Crystal; Symmetry; Method; Result
tetragonal LaTeY; No. 139; isotropic Eliashberg theory in PBEsol; superconducting transition temperature from isotropic Eliashberg theory 5.6 K
triclinic CaO2Se; No. 2; optB86b-vdW; total magnetic moment per atom 0.00 μB per atom
cubic LiPdSnY; No. 216; r2SCAN+rVV10; ΔEf -0.87 eV atom⁻¹
orthorhombic CaPdSi3; No. 35; isotropic Eliashberg theory in r2SCAN; superconducting transition temperature from isotropic Eliashberg theory 1.6 K